Simulation summary

r²SCAN+D4 predicts that Y$_{4}$ZrN$_{3}$Cl$_{4}$ in R$\bar{3}$m has a density of 4.63 g/cm³ and a states at Fermi level of 0.20 per eV per atom.